GaSI7 in Pc | HSEsol | total magnetic moment per atom: 0.00 μ_B/atom
cadmium gold gallium telluride (Cd2AuGaTe4) in No. 121 | DFT (r2SCAN) | mass per unit volume: 6.40 g/cm^3 | energy above the convex hull of competing phases: 28 meV atom⁻¹ | cohesive energy: 2.59 eV/atom
magnesium beryllium selenide (MgBe3Se4) in No. 215 | r²SCAN+rVV10 | mass per unit volume: 3.97 g/cm^3 | energy above the convex hull of competing phases: 82 meV atom⁻¹ | cohesive energy: 4.03 eV/atom
cadmium sulfide (CdS2) in No. 205, temperature: 300 | Boltzmann equation in PET-MAD, on a structure that the potential relaxed and DFT didn't | mean lattice thermal conductivity κ_L at room temperature (BTE, machine learning potential): 3.00 W/(m·K) | largest eigenvalue of the κ_l tensor at room temperature (MLIP + BTE): 3.00 W/(m·K) | κ_L along the lowest-κ direction at room temperature (MLIP, BTE): 3.00 W/(m·K) | max-to-min anisotropy ratio of the phonon thermal conductivity at room temperature from BTE calculations with a machine-learned force field: 1.00 | MLIP-BTE average κ_lat at room temperature with no isotope scattering: 3.02 W/(m·K) | average phonon broadening relative to mode frequency at room temperature from the BTE with a machine-learning force field: 3.60 %
BiScO4 in P2/c | DFT (r2SCAN) | computed VBM–CBM gap: 1.53 eV
defect chalcopyrite HgAl2Te4 (110) | DFT (r2SCAN) (remark: may be polar) | surface energy per unit area: 0.42 J/m^2
Li2SrPbV2O8 in No. 7 | DFT (r2SCAN) | total magnetic moment per atom: 0.00 μ_B/atom
praseodymium nickel oxide (PrNiO3) in No. 62 | DFT (r2SCAN) (remark: 4f moments left out) | largest atom-resolved magnetic moment: 0.98 μ_B | saturation magnetisation μ_0M_s: 0.21 T | abs(P(E_F)): 100 % | energy gain of the FM state over the most stable alternative spin configuration: 15 meV per magnetic atom
Cs2Ga2O(AsO4)2 in No. 2 | DFT (r2SCAN) | mass per unit volume: 4.28 g/cm^3 | energy above the convex hull of competing phases: -1 meV atom⁻¹ | cohesive energy: 4.39 eV/atom
RbMnHfF7 in Cmcm | r²SCAN+U | computed VBM–CBM gap: 5.29 eV
CuPd4O5 in C2/c | r²SCAN+U | energy above the convex hull of competing phases: 3 meV atom⁻¹
OsIr3Al4 in Im-3m, (321) surface | DFT (r2SCAN) | surface energy per unit area: 2.85 J/m^2